Compound	System	Theory	Remark	Nuclear quadrupole coupling constant CQ of ⁴⁷Ti [MHz]
rutile O2Ti	substitutional W impurity at the Ti site (WTi), charge +1, spin 1/2, about D2h symmetry, nucleus: Ti with 6 O at 1.94 to 2.00 Å, 3.6 Å from the atom with the most spin, mean of 4 alike	r2SCAN on HSE06 geometries	not checked against measurements	-16.8